First-principles data

At the PBE0-D3(BJ)/SMD//B3LYP-D4 level, Si-Si bond oxidation by H<sub>2</sub>O<sub>2</sub> in water (silicon cluster model SiF<sub>3</sub>-SiH<sub>2</sub>OH) (3 further explicit waters, etchant at 1 mol/L, multistep oxidation) (remark: this method missed its lab check; the change with temperature is unreliable) shows a log10 of the pseudo-first-order Eyring rate constant per bond in s⁻¹ at 80 °C and 1 mol/L etchant of 6.3.